Computed values

| crystal | case | functional | remark | result |
|---|---|---|---|---|
| Ge(110) surface with all other surface sites capped by H | reaction SiCl4(g) → SiCl3* + Cl* (dissociative adsorption) at two bonded surface atoms (bare Ge and bare Ge), surface cell area 1.36 nm² | RPBE//r2SCAN+rVV10 | not checked against measurements | E_ads of the unreacted molecule (negative = bound) 0.24 eV; reaction energy with the separated reactants as the zero of energy, to the product -0.26 eV |
| clean GaN(10-10), strained by −3.0% in its plane | reaction Ga(CH3)3(g) → Ga(CH3)2* + CH3* (dissociative adsorption; Ga(CH3)2 goes to the N atom and CH3 to the Ga atom) at two bonded surface atoms (bare Ga and bare N), 1.24 nm² cell | RPBE//r2SCAN+rVV10 | not checked against measurements | E_ads of the unreacted molecule (negative = bound) -0.24 eV; reaction energy with the separated reactants as the zero of energy, to the product -1.22 eV |
| amorphous InGaZnO4 with an unpassivated surface | etch step *GaCl2 + *O + HCl(g) → *GaCl2-Cl + *O-H (HCl splitting its H-Cl bond; once the site has reacted with 2 HCl), surface unit cell of 1.16 nm² | ωB97M-V//r2SCAN+rVV10 | not checked against measurements; one patch of a glass that a learned potential made | adsorption energy E_ads prior to reaction, with negative values for exothermic adsorption -0.72 eV |
| hydroxylated m-HfO2(-111) with 2.3 terminal and 2.3 bridging OH groups per nm² | reaction O-H* + Hf(NMe2)4 → O-Hf(NMe2)3* + HNMe2 (first ligand exchange), surface cell area 1.31 nm² | RPBE//r2SCAN+rVV10 | not checked against measurements | E_ads of the unreacted molecule (negative = bound) 0.91 eV; reaction energy from separated reactants to separated products -0.87 eV; ΔE_rxn from the separated reactants to the adsorbed products, prior to desorption 0.50 eV |
| α-cristobalite SiO2(101) with 4.9 single silanols per nm² | reaction O-SiMe3* + BCl3 → O-BCl2* + SiMe3Cl (inhibitor's displacement; following O-H* + SiMe3(NMe2) → O-SiMe3* + HNMe2; the grafted Si is bonded to one O of the surface), 1.63 nm² cell | ωB97M-V//r2SCAN+rVV10 | not checked against measurements | E_ads of the unreacted molecule (negative = bound) -0.69 eV; reaction energy from separated reactants to separated products -0.32 eV; ΔE_rxn from the separated reactants to the adsorbed products, prior to desorption -0.90 eV; E_des (product) 0.58 eV |
| H-terminated Si(111) with one H per top-layer Si atom | etch step (*Si)GeI3 + HCl(g) → *SiH + GeI3Cl(g) (HCl breaking the last Ge-Si back bond), surface unit cell of 1.15 nm² | rev-vdW-DF2//r2SCAN+rVV10 | not checked against measurements | adsorption energy E_ads prior to reaction, with negative values for exothermic adsorption -0.24 eV; reaction energy from the separated reactants to the separated products 0.18 eV; ΔE_rxn (separated reactants → adsorbed products, before desorption) -0.09 eV; reaction energy of the product desorption step 0.27 eV |
| HfF4(100) surface | ligand transfer F* + SiCl4 → Cl* + SiFCl3, which hands Cl to a top Hf atom (originally bonded to 6 F), surface unit cell of 1.52 nm² | RPBE//r2SCAN+rVV10 | not checked against measurements | adsorption energy E_ads prior to reaction, with negative values for exothermic adsorption 0.64 eV; reaction energy from the separated reactants to the separated products -0.10 eV; ΔE_rxn (separated reactants → adsorbed products, before desorption) 0.83 eV; reaction energy of the product desorption step -0.93 eV |
| β-Si3N4(0001) with 6.0 F and 6.0 NH per nm² | etch step (*N)SiF3 + CHF3(g) → *N(CHF2) + SiF4(g) (CHF3 breaking the last Si-N back bond; once the site has reacted with 2 HF), 1.50 nm² cell | ωB97M-V//r2SCAN+rVV10 | not checked against measurements | adsorption energy E_ads prior to reaction, with negative values for exothermic adsorption -0.37 eV; reaction energy from the separated reactants to the separated products -0.37 eV; ΔE (separated reactants → separated products, best site) -0.61 eV; ΔE_rxn (separated reactants → adsorbed products, before desorption) -0.70 eV |
| amorphous Ta2O5 with 4.7 OH per nm² | reaction O-H* + Ti(NMe2)4 → O-Ti(NMe2)3* + HNMe2 (first ligand exchange), 1.27 nm² cell | RPBE//r2SCAN+rVV10 | not checked against measurements; one patch of a glass that a learned potential made | E_ads of the unreacted molecule (negative = bound) 1.47 eV; reaction energy from separated reactants to separated products -0.96 eV; ΔE_rxn from the separated reactants to the separated products, at the most favourable site found -0.08 eV; ΔE_rxn from the separated reactants to the adsorbed products, prior to desorption -0.64 eV; E_des (product) -0.32 eV |
| fluorinated bixbyite In2O3(111) with 3.4 F/nm² | ligand transfer F* + Al(CH3)3 → CH3* + AlF(CH3)2, which hands CH3 to a top In atom (originally bonded to 3 O and 3 F), surface unit cell of 1.78 nm² | rev-vdW-DF2//r2SCAN+rVV10 | not checked against measurements | adsorption energy E_ads prior to reaction, with negative values for exothermic adsorption -1.34 eV; reaction energy from the separated reactants to the separated products -0.21 eV; ΔE_rxn (separated reactants → adsorbed products, before desorption) -2.28 eV; reaction energy of the product desorption step 2.07 eV |
| fluorinated monoclinic ZrO2(-111), with 18.0 F per nm² | ligand transfer F* + BCl3 → Cl* + BFCl2, which hands Cl to a top Zr atom (originally bonded to 5 F and 3 O), 1.33 nm² cell | ωB97M-V//r2SCAN+rVV10 | not checked against measurements; the starting site has a lower form; the surface is metastable, as it has a lower form | adsorption energy E_ads prior to reaction, with negative values for exothermic adsorption -0.48 eV; reaction energy from the separated reactants to the separated products -0.22 eV; ΔE_rxn (separated reactants → adsorbed products, before desorption) -0.14 eV |
| adsorbate-free Si0.75Ge0.25(001)-(2×1) with its in-plane lattice constrained to that of Si (−1.0%) | reaction SiH4(g) → SiH3* + H* (dissociative adsorption; SiH3 goes to the Ge atom and H to the Si atom) at the two atoms of one dimer (bare Si and bare Ge), surface cell area 2.36 nm² | HSE06-D3(BJ)//r2SCAN+rVV10 | not checked against measurements; one random arrangement of the alloy | E_ads of the unreacted molecule (negative = bound) -0.57 eV; reaction energy with the separated reactants as the zero of energy, to the product -1.96 eV |
| clean Si0.5Ge0.5(001)-2×1, strained to the lattice of Si (−2.0%) | reaction AsH3(g) → AsH2* + H* (dissociative adsorption) at the two atoms of one dimer (bare Ge and bare Ge), 2.36 nm² cell | r2SCAN+rVV10 | not checked against measurements; one random arrangement of the alloy | E_ads of the unreacted molecule (negative = bound) -0.86 eV; reaction energy with the separated reactants as the zero of energy, to the product -1.75 eV |
| clean α-Al2O3(0001) surface | etch step PF3(g) → F (on 1 Al) + PF2 (on 1 Al and 1 O) (PF3 breaking its P-F bond), 1.37 nm² supercell | rev-vdW-DF2//r2SCAN+rVV10 | not checked against measurements | adsorption energy ΔE_ads of the unreacted species (more negative = more strongly bound) -0.73 eV; product energy minus the sum of the isolated reactant energies -1.97 eV |
| otherwise hydrogen-covered AlN(0001) surface | reaction Ga(CH3)3(g) + NH2* → NH(Ga(CH3)2)* + CH4(g) (exchange with a surface group; the two bonds swap partners) at a surface Al atom, θ_H = 0.75 ML, neighbouring Al site occupied by H, cell area 1.00 nm² | ωB97M-V//r2SCAN+rVV10 | not checked against measurements; the surface rearranged as it relaxed | E_ads of the unreacted molecule (negative = bound) -0.56 eV; reaction energy from separated reactants to separated products -1.28 eV; ΔE_rxn from the separated reactants to the adsorbed products, prior to desorption -1.84 eV; E_des (product) 0.57 eV |
| clean (010) surface of orthorhombic NiSi (Pnma setting with b < a and b < c) | etch step HBr(g) → Br (on 2 Ni and 1 Si) + H (on 1 Si) (HBr breaking its H-Br bond), surface unit cell of 1.13 nm² | r2SCAN+rVV10 | not checked against measurements; the surface is metastable, as it has a lower form | adsorption energy E_ads prior to reaction, with negative values for exothermic adsorption -0.34 eV; reaction energy with the separated reactants as the zero of energy -1.97 eV |